monoclinic HfO2 (space group P21/c, no. 14), O_i-W_Hf associate, charge -1, spin 1/2, about C1 symmetry, nucleus: W with 8 O at 1.96 to 2.33 Å, part of the defect and with the most spin | DD-PBE0 on HSE06 geometries (remark: transition-metal guests' couplings missed their lab check; the orbital term is left out, and may be large; the isotropic part lacks core polarization) | anisotropic ¹⁸³W hyperfine coupling constant b (A∥ = a + 2b) 32.0 MHz